First-principles data

According to DFT-PBEsol, NbFe₄B₂(100) [Cmmm, #65] (6.7-Å-thick slab) has a magnetic moment of 0.7 μB per atom.

At the BEEF-vdW level, Cr₂ZrS₄(001) [C2/m, #12] (10.8-Å-thick slab) shows a magnetic moment of 0.9 μB per atom.

At the DFT-r2SCAN level, a (101̄1) thin film of Fe₃AlGe (film thickness ~8 Å, plane indexed on the ordered lattice, Zn replacing the outermost Al atoms) shows a magnetic moment of 1.5 μB per atom.

According to DFT-r2SCAN, BaVNiP₂ [I4̄m2, #119] has a magnetic moment of 0.2 μB per atom.

At the r²SCAN+SOC level, ErTiSi [P4/nmm] shows a magnetic moment of 1.2 μB per atom.

According to DFT-PBEsol, MnNiSn [F4̄3m, #216] has a magnetic moment of 1.1 μB per atom.

At the r²SCAN+rVV10 level, MoMnAs(110) [F4̄3m, #216] (5.9-Å-thick slab) (remark: doubtful) shows a magnetic moment of 0.5 μB per atom.

According to DFT-PBEsol, TiRhCoSn(110) [F4̄3m, #216] (6.5-Å-thick slab) (remark: not the ground state) has a magnetic moment of 0.0 μB per atom.

At the DFT-HSE06 level, GdCuGe(112̄0) [P6₃/mmc, #194] (8.4-Å-thick slab) shows a magnetic moment of 2.4 μB per atom.

According to DFT-HSE06, Y₂MnAsO₈(100) [I4̄m2, #119] (7.1-Å-thick slab) has a magnetic moment of 0.2 μB per atom.

At the DFT-HSE06 level, the (010) surface of NaNiO2 [P21/c] (9.0 Å film) shows a magnetic moment of 0.2 μB per atom.

According to DFT-r2SCAN, a (110) film of TiMnRhGe (about 13 Å thick, with Si for the outermost Ge) (remark: doubtful) has a magnetic moment of 0.2 μB per atom.